Computed values

compound	space group	system	functional	remark	result
amorphous gallium-zinc oxide (5:1 Ga:Zn)	-	Ga atom (bonded to 4 O at 1.82 to 1.90 Å), defect-free quenched configuration #2	HSE06 on r2SCAN geometries	such values missed their lab check; a learned potential made the glass	⁷¹Ga C_Q -24.1 MHz
Si(100)-(2×1), with one OH and one H on each dimer, and every OH on the same side of the row	-	band of the antisymmetric C-H stretch of CH3 bonded to C (6 modes per cell) at the reacting site after the step O-H* + Hf(NEtMe)4 → O-Hf(NEtMe)3* + HNEtMe, 1.2 nm² cell	r2SCAN+rVV10	the product may have lower forms	average length of the bonds undergoing the stretching vibration 1.093 angstrom; bond-parallel Cartesian force constant k∥ between the two bonded atoms 29.7 eV/Å²
CCH2CH2CH(O)CHC adsorbate on Ru(0001)	-	-	rev-vdW-DF2	this method missed its lab check	ΔE_form with CH4, H2O and H2 gases as the energy reference 4.44 eV
pre-reactive complex for gas-phase ligand exchange between ZrCl4 and SiH3N(CH3)2 to give Zr(N(CH3)2)Cl3 and SiH3Cl	-	multiplicity = 1	ωB97X-D3(BJ)	-	entropy change from the isolated reactants at 298 K and 1 bar -179.0 J/(mol K); sum of Hirshfeld charges on the atoms of the first reactant -0.18 e
a-In–Ga–Zn–O with cation ratio In:Ga:Zn = 2:1:2	-	In atom (bonded to 5 O; 3.26 Å from the defect) at interstitial H (charge +1; as a hydroxyl; nearest metals Zn at 2.5 Å, Zn at 2.6 Å, In at 2.8 Å, Zn at 2.9 Å and Zn at 3.0 Å)	LAK on r2SCAN geometries	such values missed their lab check, which had only other elements; a learned potential made the glass	C_Q (e²qQ/h) of ¹¹⁵In -95 MHz
reaction 3 Al3Ti(s) + Al(CH3)3(g) → 3 TiC(s) + 10 Al(s) + 9/2 H2(g)	-	-	r2SCAN+rVV10//rev-vdW-DF2	this method missed its lab check, putting depositions too far uphill	electronic reaction energy ΔEr 0.46 eV; ΔrG at 200 °C, pi = 1 bar for every gas -2.05 eV; ΔrG at 300 °C, pi = 1 bar for every gas -2.40 eV; ΔrG at 400 °C, pi = 1 bar for every gas -2.76 eV
Ba5Pb3	I4/mcm	r2SCAN lattice parameters and atomic positions	PBEsol + Boltzmann transport with a constant mean free path	not checked against measurements; the structure isn't fully relaxed	three-axis-averaged transverse orbital Δρ/ρ(0) at Bℓ = 100 T nm (ℓ the mean free path) 1.7 %; three-axis-averaged transverse orbital Δρ/ρ(0) at Bℓ = 1000 T nm (ℓ the mean free path) 73 %; longitudinal Lorentz-force magnetoresistance Δρ/ρ0 (three-axis mean, B × mean free path = 100 T nm) 0.31 %; longitudinal Lorentz-force magnetoresistance Δρ/ρ0 (three-axis mean, B × mean free path = 1000 T nm) 4.8 %
solid Ti(C11H20N3)(iPr-guan)(NMe2)2 (C11H20N3 has SMILES CC(C)(C)n1ccn(C(C)(C)C)c1=[N-])	-	molecular P212121 phase with a 4-formula-unit primitive cell	rev-vdW-DF2	-	mean Ti–N bond distance 2.024 angstrom; closest intermolecular H···H contact 2.05 angstrom; shortest intermolecular C···H distance 2.74 angstrom; closest intermolecular C···C contact 3.37 angstrom
gas-phase reaction AlH2(acac) → AlH(CH3C(O)CHC(CH2)O) + H2	-	acac: acetylacetonate	CCSD(T)//PBE0-D3(BJ)	the same calculation in ωB97M-V missed its lab check on main-group barriers	enthalpy of activation at 298 K for a single step 193.2 kJ mol⁻¹
organosilicate glass (SiCOH) with two methyl groups to three Si (modelled as Si27C18O45H54)	-	one NH3 molecule, at one cell's bottleneck, centred 2.18 Å from the nearest atom of the undisturbed glass, closest contact H to H 2.12 Å	rev-vdW-DF2 on r2SCAN+rVV10 geometries	not checked against measurements; the glass is a bond-switching model	ETS − E_gas for permeation (TS: highest point of the easiest path through the glass, gas: free-gas reference state) -0.13 eV; migration barrier from the lowest-energy site to the highest saddle point on the most favorable path through the glass 0.19 eV
copper (Cu)	Fm-3m	point defect In_Cu	GGA-PBEsol	this method missed its lab check	V_rel 9.4 Å^3; rate of change of formation energy with (111) in-plane biaxial tensile strain -127 meV/%; ∂E_form/∂ε for [100] uniaxial loading with free lateral relaxation, tensile strain positive -17 meV/%
aluminum substituted for nickel at the (011) twin boundary in MnP-structured NiSi	-	one Ni atom replaced by solute per 0.66 nm² of GB, 3.1 Å from the boundary plane	r²SCAN	not checked against measurements	segregation energy relative to a substitutional site in bulk NiSi (negative = favorable segregation) -0.03 eV
SiC (polytype 3C, space group F-43m, dopant P, Si-site dopant occupancy 3.12%, concentration 1.5×10²¹ cm⁻³)	-	periodic charge-neutral doping, pristine r2SCAN lattice constants, SOC not included	LAK on r2SCAN geometries	the same calculation in HSE06 missed its lab check	theoretical bandgap shift upon doping, measured between the host-like band edges -0.044 eV
amorphous SiO2 with 4.1 OH per nm²	-	reaction [CH3O3S]* + MoO2Cl2 → Cl* + [CH3O3S]MoO2Cl at a full inhibitor layer of methanesulfonic acid (bound by MeSO3H + OH* → CH3SO3* + H2O; 3.4 per nm²), less one molecule per cell,, 1.45 nm² cell	HSE06-D3(BJ)//r2SCAN+rVV10	not checked against measurements; one patch of a glass that a learned potential made; the slab has a lower form	ETS − E(separated reactants) 0.81 eV; activation energy from the adsorbed state 1.64 eV; reaction energy from the separated reactants to the adsorbed products -0.53 eV; net reaction energy with reactants and products at infinite separation 0.52 eV
polar orthorhombic (Pca21) ZrO2 with Ga on 3.12% of the cation sites and F on 1.56% of the anion sites	-	stress-free, one quasi-random Zr31GaO63F cell, lowest unconstrained path found for polarization reversal in 32 formula units	r²SCAN	not checked against measurements	ΔEsw (switching barrier) 32.1 meV per formula unit
amorphous ZrSiO4	-	reaction Si-O + H2O → Si-OH + H-O of one molecule with one Si-O bond, at one 1.67 Å bond picked as typical, with the attacked Si bonded to 4 O, and the leaving O to 1 Si and 2 Zr at angles of 126° and 129° to the bond	PBE0-D3(BJ) on r2SCAN+rVV10 geometries	barely checked against measurements; a learned potential made the glass; other bonds change too; probably about 0.2 eV too low, to judge by coupled cluster on molecules; the search is unsure in glasses with a metal; includes the molecule's move from another atom, where it may react more easily; the attacked bond doesn't fully break	activation energy Ea from the lowest-energy pre-reaction state at the bond 2.47 eV
a-In–Ga–Zn–O with cation ratio In:Ga:Zn = 5:1:3	-	Zn atom (neighbours O at 1.92, 1.95 and 1.98 Å; H at 1.74 Å; nearest metal In at 3.21 Å; 1.74 Å from the defect) at an O vacancy holding two H (charge 0; as two H on metals; the missing O was bonded to 3 In and 1 Zn; nearest metals In at 2.0 Å, In at 2.5 Å, Zn at 2.5 Å, In at 2.7 Å and In at 2.8 Å)	LAK on r2SCAN geometries	such values missed their lab check; a learned potential made the glass; includes a lasting rearrangement of the glass; the sign means little, as η is near 1	⁶⁷Zn quadrupolar coupling constant C_Q -15.1 MHz; η (EFG) 0.86
titanium nitride (TiN)	Fm-3m	shear plane (110), shear direction [1-10], isotropic tension held at 2 GPa, remaining stresses relaxed, with the hydrostatically expanded crystal as the stress and strain reference	r²SCAN	past the first instability in r2SCAN	min. phonon freq. (14% shear strain, small-supercell q-points, excl. Γ acoustic modes, imaginary if < 0) -2.36 THz; min. phonon freq. (17.5% shear strain, small-supercell q-points, excl. Γ acoustic modes, imaginary if < 0) -6.63 THz
wurtzite GaN	P63mc	Al on Ga's site next to interstitial N, charge 0, spin 1/2, about C1 symmetry, nucleus: N with 1 N at 1.36 Å, 2 Ga at 1.89 to 1.95 Å and 1 Al at 2.15 Å, part of the defect, 1.36 Å from the atom with the most spin	HSE	-	principal component of A(¹⁴N) with the smallest absolute value -7.86 MHz; nitrogen-14 hyperfine interaction tensor eigenvalue with the middle absolute value -8.74 MHz; ¹⁴N hyperfine A-tensor eigenvalue with the largest absolute value 36.0 MHz; core contribution to A_iso(¹⁴N) -14.0 MHz
V_O in amorphous In-Ga-O (In:Ga = 3:1 at. ratio)	-	model 7 (180 atoms/cell)	HSE	a learned potential made the glass; not checked against measurements	long-range migration enthalpy Em from the ground-state site, q = +2 1.51 eV
monoclinic HfO2	P21/c	Ca on Hf's site, charge -2	r²SCAN	-	off-center displacement of Ca 0.05 angstrom
gaseous AlBr3(SMe2)	-	name: tribromo(dimethyl sulfide)aluminium	ωB97M-V without VV10//ωB97X-D3(BJ)	not checked against measurements	mean static electronic polarizability ⟨α⟩ 19.9 Å^3
alpha-alumina	-	point defect Pd_Al, +1 charge state, 1 × 10²⁰ defects per cm³, at 300 K within the relaxation time approximation, excluding scattering by free carriers	HSE06 (partly with r2SCAN force constants) + T-matrix and Boltzmann transport	the same calculation in r2SCAN missed its lab check on dopants that give free carriers; the defect's scattering is probably a little low	upper cutoff frequency for 50% of the cumulative phonon thermal conductivity 4.2 THz; phonon MFP Λ at κ_cum/κL = 50% 46 nm
a-In–Ga–Zn–O with cation ratio In:Ga:Zn = 3:1:2	-	O atom (bonded to 3 In and 1 Zn; 2.70 Å from the defect) at interstitial H (charge -1; as H on metal; nearest metals Zn at 1.8 Å, In at 1.8 Å, Ga at 2.3 Å, Zn at 2.6 Å and In at 3.5 Å)	r²SCAN	such values missed their lab check; a learned potential made the glass; usually not the lowest form at this charge	¹⁷O quadrupole coupling constant (C_Q) -1.94 MHz; η (EFG) 0.28